Calculated properties

## (001)-oriented SrRuO3/P4mm-PbTiO3/SrRuO3 heterostructure with RuO2-terminated electrodes under short-circuit boundary conditions, 17 cation planes thick, ending in PbO, cubic perovskite SrRuO3 strained to fit the film, abrupt single-domain model, with Sr in place of all the outermost cations at its top interface, polarized toward the top interface
r2SCAN+rVV10 results
remark: not checked against measurements; carriers spilled into the film in r2SCAN+rVV10, so barriers and fields reflect a pinned band edge, not the interface
Pz(film center)/Pz(bulk): 58 %

## wurtzite GaN(0001) capacitor with W-terminated WN(0001) electrodes under short-circuit boundary conditions, 8 cation planes thick, NiAs-type WN strained to fit the film, single domain
r2SCAN+rVV10 results
remark: not checked against measurements; an interface reacted; carriers spilled into the film in r2SCAN+rVV10, so barriers and fields reflect a pinned band edge, not the interface
Pz(film center)/Pz(bulk): 101 %

## (001)-oriented SrRuO3/P4mm-BaTiO3/SrRuO3 heterostructure with RuO2-terminated electrodes under short-circuit boundary conditions, 17 cation planes thick, ending in BaO, cubic perovskite SrRuO3 strained to fit the film, abrupt single-domain model, with Ca in place of all the outermost cations at its top interface, polarized toward the top interface
r2SCAN+rVV10 results
remark: not checked against measurements
Pz(film center)/Pz(bulk): 68 %

## metal-ferroelectric-metal stack of (001)-oriented Pca2_1 ZrO2 and Ni-terminated NiSi2(001) at zero bias, thickness = 8 cation planes, misfit strain applied to the fluorite-type NiSi2 electrodes, abrupt interfaces and a single domain assumed, polarization w.r.t. nonpolar cubic fluorite
r2SCAN+rVV10 results
remark: not checked against measurements; the electrode is strained by up to 5.8%
Pz(film center)/Pz(bulk): 110 %

## polar tetragonal (P4mm) PbTiO3(001) slab between the (001) faces of two short-circuited palladium electrodes, 16 cation planes thick, ending in TiO2 below and PbO above, fcc Pd strained to fit the film, abrupt single-domain model, polarized away from the top interface
r2SCAN+rVV10 results
remark: not checked against measurements; carriers spilled into the film in r2SCAN+rVV10, so barriers and fields reflect a pinned band edge, not the interface
Pz(film center)/Pz(bulk): 55 %

## (001)-oriented polar orthorhombic Hf0.5Zr0.5O2 (space group Pca2_1) between short-circuited (110)-oriented tungsten electrodes, 8 cation planes thick, ordered alloy, bcc W strained to fit the film, abrupt single-domain model, polarization counted from cubic fluorite, with Nb in place of all the outermost cations and 1/2 O added for each outermost cation at its top interface, polarized toward the top interface
r2SCAN+rVV10 results
remark: not checked against measurements
Pz(film center)/Pz(bulk): 101 %

## wurtzite-phase GaN (0001) layer between two grounded C-terminated TaC (111) contacts, single-domain film of 8 cation layers, rocksalt TaC strained to the film lattice
r2SCAN+rVV10 results
remark: not checked against measurements; an interface reacted
Pz(film center)/Pz(bulk): 101 %

## (001)-oriented polar orthorhombic HfO2 (space group Pca2_1) between short-circuited (0001)-oriented ruthenium electrodes, thickness 8 cation layers, hcp-Ru strained to the film's in-plane lattice, single domain, abrupt interfaces, cubic fluorite as the polarization reference
r2SCAN+rVV10 results
remark: not checked against measurements; the electrode is strained by up to 6.4%
Pz(film center)/Pz(bulk): 107 %

## a shorted capacitor of polar (Pca21) Hf0.5Zr0.5O2 (001) between Ti-ended TiN(111) electrodes, 8 cation planes thick, ordered alloy, rock-salt TiN strained to fit the film, abrupt single-domain model, polarization counted from cubic fluorite, with 1 O removed for each outermost cation at its top interface, polarized toward the top interface
r2SCAN+rVV10 results
remark: not checked against measurements; a band edge is near the Fermi level in r2SCAN+rVV10, so carriers may spill into the film
Pz(film center)/Pz(bulk): 86 %

## wurtzite AlN(0001) capacitor with Zr-terminated ZrB2(0001) electrodes under short-circuit boundary conditions, idealized single-domain stack with sharp interfaces, film of 8 cation planes, its in-plane lattice imposed on ZrB2 (AlB2 prototype)
r2SCAN+rVV10 results
remark: not checked against measurements
Pz(film center)/Pz(bulk): 104 %

## (001)-oriented polar orthorhombic Hf0.5Zr0.5O2 (space group Pca2_1) between short-circuited (110)-oriented molybdenum electrodes, 8 cation planes thick, ordered alloy, bcc Mo strained to fit the film, abrupt single-domain model, polarization counted from cubic fluorite, with 1/6 O removed for each outermost cation at its top interface, polarized away from the top interface
r2SCAN+rVV10 results
remark: not checked against measurements
Pz(film center)/Pz(bulk): 97 %